DFT results

Calculations on BaKSb (110) in F-43m (14.4 Å film) with PBEsol yield a surface energy σ of 0.4 J/m^2.
Calculations on the (010) surface of AgCoF4 in Cmmm (3.6 Å film) with r2SCAN+rVV10 (remark: not the ground state; doubtful: it includes the strain energy of another functional's geometry) yield a surface energy σ of 0.3 J/m^2.
With PBEsol, we obtain for Ga₂Ti₃Hf (010) in Pmc2₁ (8.3 Å film) a surface energy σ of 2.2 J/m^2.
With r2SCAN, we obtain for the (010) surface of RhCo4Pt3 in C2/m (4.0 Å film) a surface energy σ of 2.2 J/m^2.
With rev-vdW-DF2, we obtain for the (110) surface of Nb2MoZn in P4/mmm (4.6 Å film) (remark: doubtful: it includes the strain energy of another functional's geometry) a surface energy σ of 2.3 J/m^2.
Calculations on the (100) surface of Cs2MgCl4 in I4/mmm (5.1 Å film) with r2SCAN yield a surface energy σ of 0.2 J/m^2.
Calculations on eta-manganese(II) nitride (110) in I4/mmm (4.0 Å film) with HSEsol (remark: not the ground state; doubtful: it includes the strain energy of another functional's geometry) yield a surface energy σ of 0.8 J/m^2.
Calculations on PtNa₂S₂ (010) in Immm (13.2 Å film) with PET-OMat-S+D3(BJ) (machine-learned potential) yield a surface energy σ of 0.7 J/m^2.
With r2SCAN+rVV10+SOC, we obtain for AlAgZr (11-20) in P-6m2 (4.5 Å film) (remark: doubtful: it includes the strain energy of another functional's geometry) a surface energy σ of 1.8 J/m^2.
With r2SCAN, we obtain for Al₅PtIr₄ (110) in P4/mmm (6.2 Å film) a surface energy σ of 2.2 J/m^2.
With PET-MAD-S 1.6 (machine-learned potential), we obtain for Ga₃RhSr (100) in I4mm (6.5 Å film) a surface energy σ of 1.0 J/m^2.
Calculations on InZr₄C₂S (11-20) in P-6m2 (6.7 Å film) with HISS (remark: doubtful: it includes the strain energy of another functional's geometry) yield a surface energy σ of 2.3 J/m^2.
With EAM (force field), we obtain for PdTa (100) in P4/nmm (4.9 Å film) a surface energy σ of 2.0 J/m^2.
Calculations on the (110) surface of IrRhNi2Al4 in P4/mmm (4.1 Å film) with r2SCAN yield a surface energy σ of 2.0 J/m^2.
Calculations on Co₂CaAs₂ (101) in I4/mmm (3.7 Å film) with PBEsol yield a surface energy σ of 1.2 J/m^2.
With r2SCAN, we obtain for Cu₃Ag₂Pt (110) in Pmmm (4.4 Å film) a surface energy σ of 1.2 J/m^2.
Calculations on AlZnZr₂ (100) in I4/mmm (6.4 Å film) with r2SCAN yield a surface energy σ of 1.7 J/m^2.
With r2SCAN, we obtain for Ni₃V₂ (001) in Cmcm (6.1 Å film) (remark: doubtful: it includes the strain energy of another functional's geometry) a surface energy σ of 2.4 J/m^2.
Calculations on ZnYSbO (100) in P4/nmm (8.1 Å film) with MACE-MPA-0 (machine-learned potential) yield a surface energy σ of 0.7 J/m^2.
With LDA, we obtain for BiSrBaF₂ (100) in I4mm (8.2 Å film) (remark: doubtful: it includes the strain energy of another functional's geometry) a surface energy σ of 0.7 J/m^2.
With PBEsol, we obtain for Pt₃RhV₂ (110) in Pmm2 (6.6 Å film) a surface energy σ of 2.3 J/m^2.
Calculations on the (100) surface of Sc3Pd2 in P4/mbm (10.9 Å film) with HSE06 (remark: doubtful: it includes the strain energy of another functional's geometry) yield a surface energy σ of 1.4 J/m^2.
Calculations on GaMnMg₂N₄ (010) in Pmn2₁ (11.4 Å film) with SCAN (remark: doubtful: it includes the strain energy of another functional's geometry) yield a surface energy σ of 1.4 J/m^2.
With CHGNet 0.3.0 (machine-learned potential), we obtain for Co₂La (11-20) in P6/mmm (3.9 Å film) a surface energy σ of 1.0 J/m^2.
With HSE12s, we obtain for Zn₃Cu₂Sc₂ (100) in C2/m (12.5 Å film) (remark: doubtful: it includes the strain energy of another functional's geometry) a surface energy σ of 1.4 J/m^2.
Calculations on the (111) surface of L12 CrPt3 in Pm-3m (8.9 Å film) with r2SCAN (remark: doubtful) yield a surface energy σ of 1.9 J/m^2.
Calculations on LaHS₂ (100) in P2₁/m (15.6 Å film) with GAM yield a surface energy σ of 0.4 J/m^2.
Calculations on Na₂KP (010) in Pmmn (16.0 Å film) with PBEsol yield a surface energy σ of 0.3 J/m^2.
With r2SCAN, we obtain for the (100) surface of MgCd2Hg2Se5 in I-4m2 (4.3 Å film) a surface energy σ of 0.3 J/m^2.
With HSE06, we obtain for Au₅Pt (010) in Cmmm (6.0 Å film) (remark: doubtful: it includes the strain energy of another functional's geometry) a surface energy σ of 1.0 J/m^2.
With r2SCAN, we obtain for Al₃TiZr₂ (10-10) in P6₃/mmc (9.3 Å film) a surface energy σ of 1.7 J/m^2.
With PBEsol, we obtain for CuRbFCl₂ (100) in I4/mcm (10.9 Å film) a surface energy σ of 0.2 J/m^2.